Simulation summary

Pt<sub>2</sub>SiS<sub>4</sub> in R-3m
functional: r²SCAN+rVV10
energy of formation: -0.45 eV/atom

CuFe<sub>2</sub>GeC<sub>2</sub>O<sub>4</sub>F<sub>12</sub> in C2/c
functional: r²SCAN+rVV10
density: 3.32 g/cm³
energy above competing phases: 39 meV/atom
cohesive energy: 4.69 eV/atom

Ni2HfZrS6 in P3m1
functional: r²SCAN+rVV10
volume: 18.6 Å³/atom

(001) orthorhombic Mn<sub>2</sub>B surface
functional: r2SCAN
surface energy: 2.78 J/m2